Computed values

* low-density a-InGaZnO4 (ρ = 5.24 g/cm³), O atom (bonded to 3 In; 2.66 Å from the defect) at interstitial H (charge +1; as a hydroxyl; nearest metals In at 2.6 Å, In at 2.7 Å, In at 2.7 Å, Zn at 2.7 Å and Zn at 3.6 Å): r2SCAN meta-GGA (remark: not checked against measurements; a learned potential made the glass; without the cell's charged background, about 0.2 eV higher per unit of positive charge; with the core hole its sign may differ) initial-state ΔBE(O 1s) vs. the O mean in the defect-free film -0.08 eV, initial-state O 1s core-level binding energy shift relative to the same atom in the defect-free structure 0.12 eV